An O atom (of a hydroxyl; neighbours Ga at 1.86 Å (which has 5 O), In at 2.14 Å (5 O); H at 0.982 Å; 0.98 Å from the defect) at interstitial H (charge -1; as a hydroxyl; nearest metals Ga at 2.3 Å, In at 2.8 Å, In at 2.9 Å, In at 3.2 Å and In at 3.3 Å) in InGaZnO₄ in the amorphous state was studied in LAK on r2SCAN geometries (remark: such values missed their lab check; a learned potential made the glass; it may ionize in a larger cell; metals trap two of the electrons, and in HSE06 such forms are almost never as stable as charge +1), where its ¹⁷O C_Q equals 6.33 MHz and its electric-field-gradient (EFG) asymmetry η equals 0.84.